First-principles data

ωB97X-D3(BJ) predicts that the first-order saddle point on the gas-phase ligand-exchange pathway from TiI₄ + GeH₄ to TiHI₃ + GeH₃I (singlet reaction channel) has a Ti···I separation in the bond undergoing cleavage of 2.68 angstrom, a Mayer bond order of the breaking Ti–I bond of 0.84, a Ge···H separation in the bond undergoing cleavage of 1.77 angstrom, a Mayer bond order of the breaking Ge–H bond of 0.37, a length of the developing titanium–hydrogen bond of 1.73 angstrom and a MBO of the forming Ti–H bond of 0.52.